First-principles data

Calculations on gaseous GaH(OiPr)⁺ (singlet, cation of: hydrido(isopropoxo)gallium) with ωB97X-D3(BJ) yield a zero-point energy of 2.866 eV.

With rev-vdW-DF2, we obtain for *MoH₂ + *H → *MoH + *H₂ on Mo(111) a Mo-H distance in the transition state (breaking bond) of 3.29 Å, a H-H distance in the transition state (forming bond) of 1.16 Å, a magnitude of the transition state's imaginary frequency (rigid slab) of 905 cm-1, a net Bader charge on the adsorbate in the transition state of -0.74 e and a zero-point correction to the forward barrier of -0.07 eV.

With PBE0-D3(BJ)//ωB97X-D3(BJ), we obtain for the WFCl₂ + Cl⁺ + 2e⁻ channel in the electron ionization of gas-phase WFCl₃ (remark: not checked against measurements) a thermochemical threshold energy at 0 K of 16.77 eV.

With transition-state theory on rev-vdW-DF2//r²SCAN+rVV10, we obtain for the reaction Ru(tmm)(CO)3 → Ru(tmm)(CO)2* + CO (Ru(tmm)(CO)3 = tricarbonyl(trimethylenemethane)ruthenium) at a full inhibitor layer of HCOOH (bound by HCOOH + OH* → CHO2* + H2O; 1.4 per nm²) on methylated amorphous SiO₂ with 2.8 Si-CH₃/nm² and 1.4 OH/nm² (model of SiOCH) (surface cell area 1.45 nm², p = 10 Pa) (remark: not checked against measurements; an unconfirmed saddle; one patch of a glass that a learned potential made; the slab may have a lower form; with estimated vibrations) a log10 of the net rate per site in s⁻¹, ignoring competing reactions (150 °C) of -17.1, a log10 of the net rate per site in s⁻¹, ignoring competing reactions (250 °C) of -14.0 and a log10 of the net rate per site in s⁻¹, ignoring competing reactions (350 °C) of -11.8.

Calculations on a C atom (in C4H10Al; bonded to 3 H and C; one of 2 alike) of the adsorbed product of the step O-H* + AlEt3 → O-AlEt2* + C2H6 on hydroxylated α-Al₂O₃ (0001) facet with bridge-bonded OH at a surface concentration of 15.3/nm² (coverage 0.73 × 10¹⁴ cm⁻²) with r²SCAN ΔSCF on r²SCAN+rVV10 geometries (remark: its lab check passed, but had no case like this; the product may have lower forms) yield a core-level C 1s binding energy (from the vacuum level of the adsorbate-free surface, calibrated to one measured line) of 288.77 eV.

Calculations on a •N≡Ga3 center near the interface of Al₂O₃ on GaN(0001) (d = 1.3 Å into GaN, interface 2: N-polar GaN(0001̄)/Al₂O₃) with HSE06 hybrid DFT (remark: one site in one model; this method missed its lab check) yield an isotropic N-14 hyperfine coupling of the atom with the most spin (charge state 0) of 33.7 MHz.

With r2SCAN meta-GGA, we obtain for v_{O}-mediated N_{O} diffusion in bixbyite indium oxide in Ia3̄ (path: the lowest for long-range travel, charge +1) (remark: a rival form or path lies close; not checked against measurements) a migration barrier at a hydrostatic volume change of -1.5% of 1.726 eV, a migration barrier at a hydrostatic volume change of +1.5% of 1.594 eV, a migration barrier at -2% biaxial strain in the (001) plane in the most favourable orientation of 1.703 eV, a migration barrier at +2% biaxial strain in the (001) plane in the most favourable orientation of 1.511 eV, a migration barrier at -1% strain under uniaxial stress along [110] in the most favourable orientation of 1.665 eV and a migration barrier at +1% strain under uniaxial stress along [110] in the most favourable orientation of 1.626 eV.

Calculations on the gas-phase dissociative ionization e⁻ + TeO3 → TeO2 + O⁺ + 2 e⁻ with B2GP-PLYP-D3(BJ)//ωB97X-D3(BJ) (remark: not checked against measurements) yield a thermochemical threshold energy at 0 K of 15.37 eV.

Calculations on an O atom (bonded to 1 In, 1 Ga and 1 Zn; 2.62 Å from the defect) at an O vacancy holding two H (charge 0; as two H on metals; the missing O was bonded to 2 Ga and 1 Zn; nearest metals Ga at 1.9 Å, Ga at 2.0 Å, Zn at 2.2 Å, Ga at 3.1 Å and Ga at 3.2 Å) in amorphous In-Ga-Zn oxide (In:Ga:Zn = 1:3:2) with r2SCAN meta-GGA (remark: such values missed their lab check; a learned potential made the glass) yield a quadrupole coupling C_Q of ¹⁷O of 4.83 MHz and a field-gradient asymmetry η of 0.26.

With r²SCAN+rVV10, we obtain for one Rh atom on free-standing graphene with a 21.8° tilt boundary of pentagons and heptagons (where it lands, in a periodic sheet of 96 atoms) a work function (on the atom's side) of 4.18 eV.

Calculations on a Ga atom (bonded to 4 O at 1.80 to 1.93 Å) (the higher in coupling of 2 such) in a-In–Ga–Zn–O with cation ratio In:Ga:Zn = 2:1:1 (undefected host, quenched structure no. 6) with r2SCAN meta-GGA (remark: such values missed their lab check; a learned potential made the glass) yield a quadrupole coupling C_Q of ⁷¹Ga of 25.0 MHz and a field-gradient asymmetry η of 0.40.

Calculations on the initial uptake of SiH3Cl with no inhibitor on bare Si(100)-p(2x2) slab with buckled dimers compared with an amorphous Al₂O₃ slab terminated by 7.2 OH per nm² (10 Pa precursor partial pressure) with transition-state theory on rev-vdW-DF2//r²SCAN+rVV10 (no better than guessing on published processes) (remark: this method missed its lab check on sticking probabilities; first steps on ideal surfaces, not a film's selectivity; one patch of a glass that a learned potential made; the limits are for a further step that takes 1 s or no time; the slab has a lower form; this approach missed its lab check on selectivity; uptake on Al2O3 may be too high) yield a lower limit of log10 of the uptake rate on bare Si over that on Al2O3 (600 °C) of 0.5 and a upper limit of log10 of the uptake rate on bare Si over that on Al2O3 (600 °C) of 1.7.